Task: estimate the DFT-PBE result for the O_N defect (3-fold site) in V2SiN2S2 in P-6m2 (at a (0001) biaxial strain of -2.4% (ordered structure's axes), site fraction 1/8).
Answer: substitution energy 0.40 eV

Q: What does MACE-MPA-0 (machine-learned potential) give for P substituting for Se in Zn2SSe in P-4m2 (under -0.8% of biaxial strain in the (001) plane, 1 in 8)?
A: The substitution energy is 1.16 eV.

Q: What does DFT (LDA) give for the Sb_Te defect (site 4 of 4) in Sc4GeTe7 in P-3m1 (on 1 of 21 sublattice sites) (remark: doubtful: it includes the strain energy of another functional's geometry)?
A: The substitution energy is 1.03 eV.

Q: What does DFT (LDA) give for the As_S defect in HfZrS2Se2 in P-3m1 (on 1 of 8 sublattice sites) (remark: doubtful: it includes the strain energy of another functional's geometry)?
A: The substitution energy is 2.50 eV.

Q: What does rSCAN give for the Pb_In defect in InAl3C3 in P-6m2 (on 1 of 4 sublattice sites) (remark: doubtful: it includes the strain energy of another functional's geometry)?
A: The substitution energy is 0.68 eV.

Task: estimate the DFT-PBE result for the Cd_Zn defect in Mg4ZnO5 in Immm (on 1 of 5 sublattice sites) (remark: doubtful: it includes the strain energy of another functional's geometry).
Answer: substitution energy 1.38 eV

Q: What does PET-OMat-S (machine-learned potential) give for the Co_Pt defect in K2PtC2 in P-3m1 (on 1 of 6 sublattice sites)?
A: The substitution energy is 2.34 eV.

Task: estimate the DFT-PBE result for the Cr_Mo defect (site 1 of 2) in MoN (molybdenum mononitride) in P63/mmc (on 1 of 16 sublattice sites) (remark: doubtful).
Answer: substitution energy 0.03 eV

Q: What does PBE+D3(BJ) give for the Zn_Al defect in Ga2AlPAs2 in I-4m2 (on 1 of 5 sublattice sites) (remark: doubtful: it includes the strain energy of another functional's geometry)?
A: The substitution energy is 1.19 eV.

Task: estimate the DFT-PBE result for the Ta_W defect in WMoO6 in Cmcm (on 1 of 4 sublattice sites) (remark: doubtful: it includes the strain energy of another functional's geometry).
Answer: substitution energy -0.60 eV

Task: estimate the DFT-PBEsol result for the B_N defect in epsilon-tantalum nitride in P-62m (on 1 of 18 sublattice sites).
Answer: substitution energy 2.79 eV

Task: estimate the DFT-r2SCAN result for the Cl_O defect in NaTlO2 in R-3m (on 1 of 14 sublattice sites).
Answer: substitution energy 1.16 eV

Q: What does AM05 give for the C_N defect (site 4 of 4) in HfZr5N6 in Pmmm (on 1 of 12 sublattice sites) (remark: doubtful: it includes the strain energy of another functional's geometry)?
A: The substitution energy is 2.00 eV.

Task: estimate the SevenNet-l3i5 (machine-learned potential) result for In substituting for Mo in NbMoN2 in P-3m1 (1 in 8).
Answer: substitution energy 0.66 eV

Task: estimate the MACE-MPA-0+D3(BJ) (machine-learned potential) result for the O_N defect in wurtzite aluminum nitride (on 1 of 24 sublattice sites).
Answer: substitution energy -1.91 eV

Task: estimate the SevenNet-l3i5 (machine-learned potential) result for P substituting for N (site 2 of 3) in HfTi4N5 in R-3m (1 in 20).
Answer: substitution energy 2.80 eV